Calculated properties

According to PBEsol, BaSrPb$_2$O$_6$ (barium strontium lead oxide) (space group Pmma) (67% unlike-species pairs, Pmma ordering) has a volume of 15.2 A^3/atom. According to LDA, Cd$_8$SnSiGe$_2$ (space group I4/mmm) has a cell length a of 6.572 Å, a c-axis lattice parameter of 12.39 Å, a mass density of 7.390 g cm⁻³ and an average nearest-neighbour interatomic distance of 2.742 Å. According to GFN1-xTB (tight binding), ordered Sn$_{0.125}$Si$_{0.375}$Ge$_{0.5}$ (space group Amm2) ((010) in-plane biaxial strain of +2.4%) has a volume of 24.9 A^3/atom. At the PBE level, NaAuTe (sodium gold telluride) (space group P6$_3$/mmc) shows a lowest optical phonon frequency at Γ (imaginary shown as negative) of 12.14 cm⁻¹. At the PBE level, PdTi3Ge2Si2 (space group Pm) shows a heat of formation of -0.37 eV/atom. At the revPBE level, intermetallic W$_4$Pt$_3$ (space group I4mm) shows a density of states within about 0.2 eV of the Fermi energy of 0.617 states/eV per atom. At the PBE+U level, Zn4Co6O13 (space group Fmm2) shows a volume of 13.4 A^3/atom. According to PBE, ordered Ge$_{1.5}$Si$_{1.5}$N$_4$ (space group Pm) ((100) in-plane biaxial strain of +2.4%) has a volume of 12.1 A^3/atom. At the PBEsol level, CuIn2 (space group P-3m1) (at 4 GPa) (remark: without LO-TO splitting) shows a highest-frequency Γ mode without LO–TO splitting of 198 cm⁻¹. At the GLLB-SC level, Ga2AlAs3 (space group P3m1) (+2.4% biaxial strain in the (0001) plane) shows a conduction-band effective mass of 0.07 m₀. According to LDA, Co3Ni2Si10 (space group C2/m) (+2.25% shear strain between [010] and [001]) has a calculated band gap of 0.00 eV. According to PBE, Ge$_3$C$_5$ (space group P$\bar{4}$3m) has a lowest optical phonon frequency at Γ (imaginary shown as negative) of 219.6 cm⁻¹. According to HSE06@PBE, PbSeO$_3$ (space group P2$_1$/m) ((001) in-plane biaxial strain of -1.6%) has a calculated direct band gap of 3.945 eV. Experiment gives unstrained PbSeO3 (P21/m) a band gap of 3.17 eV. According to GFN1-xTB (tight binding), W$_2$Mo$_2$S$_7$Se (space group Cm) ((100) in-plane biaxial strain of -1.2%) has a m$_h$* (harmonic average over directions) of 1.012 m₀. At the PET-MAD-S 1.6 (machine-learned potential) level, HgZnSSe (space group P3m1) (-0.8% biaxial strain in the (0001) plane) shows a volume of 24.1 A^3/atom. At the PBE level, SrCuNiAs2 (space group I-4m2) (+0.75% biaxial strain in the (110) plane) shows a volume of 19.1 A^3/atom. According to r2SCAN+D3(BJ)-ATM, In$_2$AlGaSb$_3$As (space group Cm) has a calculated band gap of 0.46 eV. At the PBE level, Hg$_2$Nb$_2$O$_7$ pyrochlore ((001) in-plane biaxial strain of +0.5%) (remark: doubtful: it includes the strain energy of another functional's geometry) shows a strain energy E$_s$ of -2.155 meV/atom. At the PBE level, RbZrFeAs$_2$ (rubidium zirconium iron arsenide) (space group I$\bar{4}$m2) (alternating spin-up and spin-down (001) planes) (remark: doubtful: it includes the strain energy of another functional's geometry) shows a ΔE relative to the FM-initialized calculation of 1.49 meV per Fe atom. At the PBEsol level, Zn$_2$GaSc$_3$O$_8$ (zinc gallium scandium oxide) (space group R$\bar{3}$m) (lattice fixed to that of Zn$_2$GaAl$_3$O$_8$) shows a lowest optical phonon frequency at Γ (imaginary shown as negative) of -65.87 cm⁻¹, a one-third of the trace of the high-frequency dielectric tensor of 4.473, a long-wavelength index of refraction (isotropic average) of 2.115 and a birefringence n$_∥$ − n$_⊥$ relative to the optic axis of -0.001. According to PBE, wurtzite ZnS (space group P63mc) has a calculated band gap of 2.08 eV. Measurements on ZnS (P63mc) find a band gap of 3.91 eV (2H, 2 K, gap at Gamma). According to PBE+U, V$_2$S$_3$O$_{10}$ (space group C2/c) has a heat of formation of -1.95 eV/atom. According to PBEsol+D3(BJ), GeO2 (space group C2/c) (+0.5% biaxial strain in the (001) plane) (remark: doubtful) has a m$_h$* (harmonic average over directions) of 5.309 m₀. At the PBEsol level, La2ScTaO7 (space group Cmmm) (remark: doubtful) shows a conduction-band effective mass of 0.65 m₀.